Computed values

| formula | system | method | remark | result |
|---|---|---|---|---|
| a-In-Zn-O (cation ratio In:Zn = 1:3) | Zn atom (bonded to 5 O; 3.13 Å from the defect) at interstitial H (charge -1; as H on metal; nearest metals Zn at 1.7 Å, Zn at 1.8 Å, Zn at 2.5 Å, Zn at 2.6 Å and Zn at 3.0 Å) | LAK on r2SCAN geometries | such values missed their lab check; a learned potential made the glass; usually not the lowest form at this charge; includes a lasting rearrangement of the glass | nuclear quadrupole coupling constant C_Q of ⁶⁷Zn -21.5 MHz |
| InGaZnO4 (amorphous, low density, 5.24 g/cm³) | Zn atom (bonded to 4 O at 1.86 to 2.38 Å), defect-free, melt-quenched sample 3 | r2SCAN | such values missed their lab check; a learned potential made the glass | nuclear quadrupole coupling constant C_Q of ⁶⁷Zn 42.4 MHz; EFG tensor asymmetry 0.46 |
| amorphous In-Ga-Zn oxide (In:Ga:Zn = 3:1:2) | Zn atom (bonded to 3 O; to 4 O without the defect; 2.43 Å from the defect) at an O vacancy holding one H (charge -1; as H on metal; the missing O was bonded to 1 In, 1 Ga and 2 Zn; nearest metals Zn at 1.9 Å, Ga at 1.9 Å, Zn at 2.4 Å, In at 3.2 Å and Ga at 3.4 Å) | r2SCAN | such values missed their lab check; a learned potential made the glass; it may ionize in a larger cell; metals trap two of the electrons, and in HSE06 such forms are almost never as stable as charge +1 | nuclear quadrupole coupling constant C_Q of ⁶⁷Zn 50.0 MHz; EFG tensor asymmetry 0.32 |
| amorphous indium gallium zinc oxide with an atomic ratio of In:Ga:Zn = 5:1:6 | Zn atom (with a share of the trapped electrons; neighbours O at 1.93, 2.08 and 2.13 Å; nearest metal Zn at 2.46 Å; 1.64 Å from the defect) at an O vacancy holding one H (charge -1; as H on metal; the missing O was bonded to 1 In and 3 Zn; nearest metals Zn at 1.6 Å, Zn at 1.8 Å, In at 2.0 Å, Zn at 2.2 Å and Zn at 3.1 Å) | LAK on r2SCAN geometries | such values missed their lab check; a learned potential made the glass; it may ionize in a larger cell; metals trap two of the electrons, and in HSE06 such forms are almost never as stable as charge +1 | nuclear quadrupole coupling constant C_Q of ⁶⁷Zn -17.7 MHz; EFG tensor asymmetry 0.83 |